Simulation summary

Q: What does r²SCAN+rVV10 give for the reaction BCl3(g) → BCl2* + Cl* (dissociative adsorption) at two neighbouring atoms of a step's edge (bare Si and bare Si) on otherwise H-covered Si(001)-(2×1) with SB steps (nonrebonded) (lateral cell area of 4.73 nm²) (remark: not checked against measurements)?
A: The adsorption energy before reaction, E(adsorbed) − E(separated) is -0.63 eV and the overall reaction energy, from the separated reactants to the product is -2.36 eV.